{"compound": "monoclinic SnZrS₂Se₂", "space_group": "C2/m, #12", "method": "v2-sregTM", "density of states within about 0.4 eV of the Fermi level [states/eV per atom]": 0.206}
{"compound": "(100)-oriented monoclinic barium strontium platinum oxide BaSrPtO₃ surface", "space_group": "C2/m, #12", "system": "d_slab = 6.5 Å", "method": "HSE", "calculated smallest direct gap [eV]": 1.982}
{"compound": "pyrochlore gadolinium stannate", "system": "Si_O defect (next to 4 Gd), site fraction 1/28", "method": "HSE", "substitution energy [eV]": 13.33}
{"compound": "HfNi6Zn", "space_group": "P-6m2", "method": "r²SCAN+rVV10", "net moment [μB per atom]": 0.11}
{"compound": "BaSrTiSe4", "space_group": "P21/m", "system": "Zr substituting for Ti, 1 in 4", "method": "r²SCAN", "lattice constant a [Å]": 7.194, "lattice constant b [Å]": 7.118, "lattice constant c [Å]": 8.970, "mean distance from the doped site to its 4 nearest neighbours [Å]": 2.505, "change in volume per atom [%]": 1.713}
{"compound": "NaO", "space_group": "Immm", "system": "(010) surface, 4.8 Å film", "method": "HSE", "electron affinity [eV]": 1.50}
{"compound": "hexagonal BaAuCu intermetallic", "space_group": "P6̄m2, #187", "method": "vdW-DF3-opt2", "remark": "doubtful", "density of states within about 0.4 eV of the Fermi level [states/eV per atom]": 0.398}
{"compound": "monoclinic thallium aluminum iodide TlAlI₄", "space_group": "P2₁/c, #14", "system": "Te_I defect (site 1 of 4), site fraction 1/16", "method": "LDA", "net spin moment of the cell [μB]": 1, "largest spin moment on one atom [μB]": 0.750}
{"compound": "Cu2HfS3", "space_group": "P21/m", "method": "GGA-PBEsol", "remark": "doubtful", "mean electron mass [electron masses]": 0.91}
{"compound": "MgBeCd2Te4", "space_group": "Cm", "system": "(010) surface, 8.8 Å film", "method": "HSE", "surface energy [J/m²]": 0.22}
{"compound": "tetragonal Au₂Al intermetallic", "space_group": "I4₁/amd, #141", "system": "(001) slab, d_slab = 22.8 Å", "method": "GGA-PBEsol", "work function [eV]": 4.71}
{"compound": "NbOBr2", "space_group": "C2", "system": "sheet, 1 layer", "method": "HISS", "calculated band gap [eV]": 2.34}